Th2In [I4/mcm] | r2SCAN+rVV10 | ΔEf: -0.27 eV/atom
Nb4SiC2(10-11) [P63/mmc] | r2SCAN | workfunction: 3.88 eV
Hf8C4N3(010) [C2/m] | r2SCAN (remark: on the Hf2CN side of (010), with the saddle 0.72 eV below the gas) | r2SCAN activation energy for H2O dissociation from the gas phase: 0.00 eV
Na6TlI8 [Fm-3m], neutral missing iodine atom, I-rich | r2SCAN+rVV10 | ΔEf: 0.89 eV
Mo3MnB4 [Pmm2] | r2SCAN | shear modulus μ: 202 GPa | Young's modulus: 491 GPa
Tl4AgBr4F [Immm] | HSE06+D3 | computed E_gap: 2.60 eV
Zr4GaC3 [P63/mmc], dilute Sr solute | PBEsol | solution energy of Sr on the Zr site: 1.06 eV | heat of solution of strontium on the zirconium sublattice at the solubility limit: 1.48 eV | Sr_Zr defect relaxation volume ΔV_rel: 7.0 Å3
KPd4Se2 [Cmmm] | r2SCAN | theoretical density: 7.17 g cm⁻³ | E_compound − E_competing phases: 29 meV per atom | DOS at the Fermi level: 0.75 per eV per atom
Cu2CdSiO4 [I-4] | HSE06 with spin-orbit coupling where it matters, over all directions | conduction-band effective mass: 0.44 m₀
TlCu2Te3 [Cc] | r2SCAN+rVV10 | V/N: 28.4 Å^3/atom
Ba6ZrS8 [Fm-3m] | r2SCAN+rVV10 | theoretical density: 3.97 g cm⁻³ | E_compound − E_competing phases: 46 meV per atom | cohesive energy: 5.24 eV/atom
Zn4OS3 [P-43m] | HSE06 | computed Eg (direct): 2.29 eV